Calculated properties

Crystal	Case	Functional	Remark	Shortest H(adsorbate)-Ge(surface) bond length [Å]
atomic H adsorbed on Ge(100)-(2×1), with one OH and one H on each dimer, and every OH on the same side of the row	coverage 0.78 per nm²	r2SCAN+rVV10	at best metastable, as a reacted form is lower in r2SCAN+rVV10; a bond of the surface opens	1.53